- Ca-doped orthorhombic Pbcn HfO₂ with 3.12% of cation sites doped and charge-compensating O vacancies on 1.56% of O sites, -2% biaxial strain relative to the polar phase's (001) plane, lowest-energy orientation for this phase, one Hf₃₁CaO₆₃ SQS cell: DFT-PBEsol (remark: not checked against measurements) energy relative to the polar Pca21 film 49.3 meV per formula unit
- Pbca-HfO₂ (antipolar orthorhombic polymorph), epitaxial constraint: polar phase (001), biaxial strain +3%, orientation chosen by lowest energy for this phase: DFT-PBEsol (remark: not checked against measurements) energy relative to the polar Pca21 film -26.8 meV per formula unit
- antipolar orthorhombic (Pbca) ZrO2 with Ba on 3.12% of the cation sites and compensating vacancies on 1.56% of the O sites, clamped to the polar phase's (001) plane at -1% biaxial strain, in its own lowest orientation, one quasi-random Zr31BaO63 cell: HSE06 on r2SCAN+rVV10 geometries (remark: not checked against measurements) energy relative to the polar Pca21 film -14.6 meV per formula unit
- antipolar Pbca phase of Hf₀.₅Zr₀.₅O₂ with 6.25% Ti substitution on the cation sublattice, 0% biaxial strain relative to the polar phase's (111) plane, lowest-energy orientation for this phase, one Hf₁₅Zr₁₅Ti₂O₆₄ SQS cell: DFT-r2SCAN (remark: not checked against measurements) energy relative to the polar Pca21 film -7.2 meV per formula unit
- Hf₀.₅Zr₀.₅O₂ (Pca2₁) doped with Ce at 6.25% of the cation sublattice, 0% biaxial strain relative to the polar phase's (111) plane, lowest-energy orientation for this phase, one Hf₁₅Zr₁₅Ce₂O₆₄ SQS cell: DFT-PBEsol (remark: not checked against measurements) energy relative to the polar Pca21 film 0.0 meV per formula unit
- Hf₀.₅Zr₀.₅O₂ (Pca2₁) doped with Ge at 6.25% of the cation sublattice, -1% biaxial strain relative to the polar phase's (001) plane, lowest-energy orientation for this phase, one Hf₁₅Zr₁₅Ge₂O₆₄ SQS cell: DFT-PBEsol (remark: not checked against measurements) energy relative to the polar Pca21 film 0.0 meV per formula unit
- Ba-doped polar orthorhombic HfO₂ (Pca2₁) with Ba on 3.12% of cation sites and charge-compensating vacancies on 1.56% of O sites, +3% biaxial strain relative to the polar phase's (111) plane, lowest-energy orientation for this phase, one Hf₃₁BaO₆₃ SQS cell: DFT-PBEsol (remark: not checked against measurements) energy relative to the polar Pca21 film 0.0 meV per formula unit
- tetragonal (P42/nmc) Hf0.5Zr0.5O2 with Si on 6.25% of the cation sites, clamped to the polar phase's (111) plane at -2% biaxial strain, in its own lowest orientation, one quasi-random Hf15Zr15Si2O64 cell: DFT-PBEsol (remark: the same calculation in r2SCAN+rVV10 missed its lab check; the tetragonal cell is distorted, and is tetragonal only on average) energy relative to the polar Pca21 film -55.4 meV per formula unit
- Sr-doped polar orthorhombic HfO₂ (Pca2₁) with Sr on 3.12% of cation sites and charge-compensating vacancies on 1.56% of O sites, +1% biaxial strain relative to the polar phase's (001) plane, lowest-energy orientation for this phase, one Hf₃₁SrO₆₃ SQS cell: HSE06 on r2SCAN+rVV10 geometries (remark: not checked against measurements) energy relative to the polar Pca21 film -2.3 meV per formula unit
- Si-doped monoclinic HfO₂ (P21/c) with 6.25% of cation sites substituted, -1% biaxial strain relative to the polar phase's (001) plane, lowest-energy orientation for this phase, one Hf₃₀Si₂O₆₄ SQS cell: DFT-PBEsol (remark: not checked against measurements; the monoclinic phase is strongly distorted) energy relative to the polar Pca21 film -29.1 meV per formula unit
- P42/nmc-phase HfO₂ whose cation sites are 6.25% Al and whose O sites are 1.56% vacant, the vacancies compensating the dopant, +2% biaxial strain relative to the polar phase's (111) plane, lowest-energy orientation for this phase, one Hf₃₀Al₂O₆₃ SQS cell: HSE06 on r2SCAN+rVV10 geometries (remark: the same calculation in r2SCAN+rVV10 missed its lab check; the tetragonal cell is distorted, and is tetragonal only on average) energy relative to the polar Pca21 film 22.2 meV per formula unit
- P42/nmc-phase Hf₀.₅Zr₀.₅O₂ whose cation sites are 6.25% Sc and whose O sites are 1.56% vacant, the vacancies compensating the dopant, -1% biaxial strain relative to the polar phase's (111) plane, lowest-energy orientation for this phase, one Hf₁₅Zr₁₅Sc₂O₆₃ SQS cell: r2SCAN+rVV10 (remark: this method missed its lab check) energy relative to the polar Pca21 film 28.8 meV per formula unit
- ZrO₂ (Pca2₁) doped with Ti at 6.25% of the cation sublattice, +3% biaxial strain relative to the polar phase's (111) plane, lowest-energy orientation for this phase, one Zr₃₀Ti₂O₆₄ SQS cell: HSE06 on r2SCAN+rVV10 geometries (remark: not checked against measurements; the polar phase is strongly distorted; the best-oriented polar phase is strongly distorted) energy relative to the polar Pca21 film 0.0 meV per formula unit
- P42/nmc-phase ZrO₂ whose cation sites are 6.25% Gd and whose O sites are 1.56% vacant, the vacancies compensating the dopant, 0% biaxial strain relative to the polar phase's (001) plane, lowest-energy orientation for this phase, one Zr₃₀Gd₂O₆₃ SQS cell: DFT (LDA) (remark: the same calculation in r2SCAN+rVV10 missed its lab check) energy relative to the polar Pca21 film -6.9 meV per formula unit
- antipolar orthorhombic Pbca Hf₀.₅Zr₀.₅O₂ with a calcium cation fraction of 3.12% and a compensating oxygen-vacancy concentration of 1.56% of O sites, -2% biaxial strain relative to the polar phase's (001) plane, lowest-energy orientation for this phase, one Zr₁₆Hf₁₅CaO₆₃ SQS cell: DFT-PBEsol (remark: not checked against measurements) energy relative to the polar Pca21 film -41.9 meV per formula unit
- P42/nmc-phase Hf₀.₅Zr₀.₅O₂ whose cation sites are 6.25% Ga and whose O sites are 1.56% vacant, the vacancies compensating the dopant, -1% biaxial strain relative to the polar phase's (111) plane, lowest-energy orientation for this phase, one Hf₁₅Zr₁₅Ga₂O₆₃ SQS cell: r2SCAN+rVV10 (remark: this method missed its lab check; the tetragonal cell is distorted, and is tetragonal only on average) energy relative to the polar Pca21 film 3.2 meV per formula unit